Simulation summary

[DD-r2SCANH] RbSbS2 (P-1): computed widest gap near the Fermi level = 3.163 eV, computed gap between filled and empty levels = 3.163 eV
[r2SCAN meta-GGA] NaCdAs (Pnma): formation energy = -0.51 eV per atom